Simulation summary

NiPd3Si8 [Pm-3m] was studied in PBEsol (remark: doubtful), where its alloy formation enthalpy from the Fm-3m parent compounds NiSi2 and PdSi2 equals 8.697 meV atom⁻¹. Within WC, NiPdSi4 [P4/mmm] (remark: doubtful: it includes the strain energy of another functional's geometry) is found to have an alloy formation enthalpy from the Fm-3m parent compounds NiSi2 and PdSi2 of 14.41 meV atom⁻¹.